compound, case, method, remark, "infrared intensity (per cell, field normal to the surface) [km/mol]"
alpha-cristobalite SiO2 (101) surface carrying 4.9 × 10¹⁴ single silanols/cm², "band of the O-H stretch of OH bonded to Si (one mode per cell) at the reacting site before the step O-SiMe3* + MoO2Cl2 → O-MoO2Cl* + SiMe3Cl (earlier: SiMe3(NMe2) binds at O-H and loses NMe2 as HNMe2), cell area 1.6 nm²", r2SCAN+rVV10, not checked against measurements, 31
chlorine-terminated Si(001) 2×1 surface, "band of the Ge-Si stretch of Si bonded to three Cl and Ge (mixed with the symmetric Si-Cl stretch of Cl bonded to Si; skeletal bend at Si bonded to three Cl and Ge; one mode per cell) at the reacting site after the step SiCl2(g) + Cl* → SiCl3* (at a surface Ge atom next to Ge), cell area 2.4 nm²", rev-vdW-DF2, not checked against measurements; the product may have lower forms, 0.3